DFT results

We ran DFT (LDA) on MnO8Zn6 (#225) and found that its largest local magnetic moment (spin contribution) is 2.381 μ_B.

When Al2AsN (#31) (+2% [100] uniaxial strain) is calculated with r2SCAN+D3(BJ), the density of states within about 0.2 eV of the Fermi energy is 0.057 states/eV per atom.

When Lu2Sn2O7 (C2/m) is calculated with SevenNet-l3i5 (machine-learned potential), the lowest zone-centre optic mode frequency (negative when imaginary) is -58.20 cm^-1.

When ordered Mg0.2Zn0.8O (#12) (biaxially strained by -1.5% in the (001) plane) is calculated with DFT (r2SCAN), the electron effective mass is 0.25 m₀.